Simulation summary

| crystal | symmetry | system | method | remark | result |
|---|---|---|---|---|---|
| Ni2Si | Pnma | F hopping between interstitial positions | PBEsol on rescaled r²SCAN geometries | not checked against measurements | Em (3D diffusion, without ZPE) 0.65 eV; Em for 3D diffusion (incl. r2SCAN ZPE) 0.63 eV |
| Ta2C | P-3m1 | H hopping between interstitial positions | PBEsol on rescaled r²SCAN geometries | not checked against measurements | Em (3D diffusion, without ZPE) 2.80 eV; Em for 3D diffusion (incl. r2SCAN ZPE) 2.90 eV |
| TiSi2 | Fddd | Br hopping between interstitial positions, host Si pushed off its site and replaced by Br in the relaxed initial state | r²SCAN+rVV10 on rescaled r²SCAN geometries | not checked against measurements; the small cell strains the saddle, raising its energy | Em (3D diffusion, without ZPE) 2.40 eV; Em for 3D diffusion (incl. r2SCAN ZPE) 2.39 eV |
| Rh | Fm-3m | H migration by the interstitial mechanism | RPBE on rescaled r²SCAN geometries | the same calculation in r2SCAN missed its lab check on activation energies | Em (3D diffusion, without ZPE) 0.37 eV; Em for 3D diffusion (incl. r2SCAN ZPE) 0.45 eV |
| ScAl | Pm-3m | O migration by the interstitial mechanism | r²SCAN | not checked against measurements | Em (3D diffusion, without ZPE) 2.31 eV; Em (3D diffusion, with ZPE) 2.30 eV |
| RuAl | Pm-3m | O hopping between interstitial positions | RPBE on rescaled r²SCAN geometries | not checked against measurements | Em (3D diffusion, without ZPE) 1.37 eV; Em for 3D diffusion (incl. r2SCAN ZPE) 1.35 eV |
| W | Im-3m | F hopping between interstitial positions | PBEsol on rescaled r²SCAN geometries | not checked against measurements | Em (3D diffusion, without ZPE) 0.33 eV; Em for 3D diffusion (incl. r2SCAN ZPE) 0.31 eV |
| CoSi | P213 | C migration by the interstitial mechanism | r²SCAN+rVV10 on rescaled r²SCAN geometries | not checked against measurements | Em (3D diffusion, without ZPE) 0.63 eV; Em for 3D diffusion (incl. r2SCAN ZPE) 0.59 eV |
| Fe | Im-3m | N migration by the interstitial mechanism, ferromagnetic | PBEsol on rescaled RPBE geometries | the same calculation in RPBE missed its lab check on diffusivities | Em (3D diffusion, without ZPE) 0.66 eV; energy barrier to diffusion in 3D with zero-point vibrational energy from RPBE 0.64 eV |
| V | Im-3m | N hopping between interstitial positions | r²SCAN+rVV10 on rescaled r²SCAN geometries | the same calculation in r2SCAN missed its lab check on diffusivities; run without spin, though r2SCAN would give the crystal moments | Em (3D diffusion, without ZPE) 1.51 eV; Em for 3D diffusion (incl. r2SCAN ZPE) 1.48 eV |
| Ta | Im-3m | Cl migration by the interstitial mechanism | r²SCAN | not checked against measurements | Em (3D diffusion, without ZPE) 1.09 eV; Em (3D diffusion, with ZPE) 1.07 eV |
| IrAl | Pm-3m | N migration by the interstitial mechanism | PBEsol on rescaled r²SCAN geometries | not checked against measurements; the real crystal is probably full of vacancies, unlike this ideal one | Em (3D diffusion, without ZPE) 0.57 eV; Em for 3D diffusion (incl. r2SCAN ZPE) 0.56 eV |